According to DFT (PBEsol), substitutional Ag on the Li site (13-fold site) in Li2Si in R-3m (dopant: Ag, 6.25%) has a D(E) averaged from about 0.4 eV below to about 0.4 eV above E_F of 0.194 states/eV per atom. At the PW91 level, the (111) facet of vacancy-ordered double perovskite potassium hexabromoplatinate in Fm-3m (t_film = 12.2 Å) shows a VBM depth below vacuum of 6.36 eV. According to DFT (PBE), the (110) facet of thortveitite-type magnesium pyroarsenate (t_film = 15.5 Å) (remark: doubtful: the cells may differ in a second way, such as a distortion that only some of them made, so their differences needn't come from the stated change) has a conduction band minimum below the vacuum level of 4.50 eV. According to DFT (PBEsol), a neutral missing Nb atom (6-fold site) in Zr2Nb3SiCN3 in Cm (supercell size: 30 atoms, reference: pure elements) has a formation energy of 2.05 eV.